a RuAl(110)/Pca2_1-Hf$_{0.5}$Zr$_{0.5}$O$_{2}$(001)/RuAl(110) heterostructure under short-circuit boundary conditions (8 cation planes thick, ordered alloy, CsCl-type RuAl strained to fit the film, abrupt single-domain model, polarization counted from cubic fluorite, with 1/2 O removed and 1/2 F added for each outermost cation at its top interface, polarized away from the top interface, at the interface that the polarization points toward) was studied in r2SCAN+rVV10 (remark: not checked against measurements; the film reconstructed here), where its interfacial Zr–Al contact density (Zr in the film, Al in the electrode) equals 6.3 per nm², its shortest Zr(film)–Al(electrode) distance equals 2.80 Å, its ⟨d⟩ of Zr(film)–Al(electrode) contacts equals 3.04 Å, its interfacial Hf–Al contact density (Hf in the film, Al in the electrode) equals 6.3 per nm², its shortest Hf(film)–Al(electrode) distance equals 2.82 Å and its ⟨d⟩ of Hf(film)–Al(electrode) contacts equals 3.19 Å.